[DFT (PBEsol)] HfSeTe, neutral Te_Se defect in a sheet, 48-atom host supercell: vacuum work function = 4.81 eV
[DFT (PBEsol)] RuCo2 (001) surface in C2/m, No. 12, 11.4 Å thick film: vacuum work function = 4.51 eV
[rev-vdW-DF2] CuFeCl4 in C2/m, No. 12, atomically thin sheet, number of layers: 1: vacuum work function = 6.38 eV
[DFT (PBE)] SnBiSbS4, As_S defect (next to 3 Sb and 3 Sn) in a sheet, on 1 of 16 sublattice sites: vacuum work function = 5.70 eV
[WC] SnSi2CGe2 (100) surface in Imm2, No. 44, 7.7 Å thick film: vacuum work function = 4.72 eV
[DFT (LDA)] CoB, (100) film, about 8 Å thick, with Ni for the outermost Co: vacuum work function = 4.89 eV
[DFT (PBE)] IrPt4 (001) surface in I4/m, No. 87, 3.9 Å thick film: vacuum work function = 5.75 eV
[optB88-vdW] SiO2 (silicon dioxide), thin (110)-oriented layer, approx. thickness 9 Å, S instead of the outermost O: vacuum work function = 3.96 eV
[DFT (PBE)] Fe2GeSi (100) surface in P21, No. 4, 13.7 Å thick film: vacuum work function = 4.41 eV
[r2SCAN+SOC] ZrNb2 in Fmmm, (010) surface, 4.9 Å film: vacuum work function = 4.41 eV
[DFT (PBEsol)] dhcp Al in P63/mmc, (0001) surface, 7.1 Å film: vacuum work function = 3.90 eV [observed: Al (phase not stated): work function = 4.28 eV (electrode, literature value used for barrier calculation)]
[DFT (PBEsol)] WMo2 in Fmmm, (001) surface, 6.7 Å film: vacuum work function = 4.72 eV
[DFT (PBEsol)] Hf2NbN3 (001) surface in Immm, No. 71, 14.2 Å thick film: vacuum work function = 3.60 eV
[DFT (PBE)] MnP-type MoAs in Pnma, (001) surface, 9.7 Å film: vacuum work function = 3.54 eV
[PBE+D3(BJ)] InAlCO in P3m1, (11-20) surface, 8.5 Å film: vacuum work function = 4.32 eV
[BLYP] rocksalt hafnium mononitride (110) surface, 12.7 Å thick film: vacuum work function = 2.83 eV [observed: HfN (Fm-3m): work function = 3.7 eV]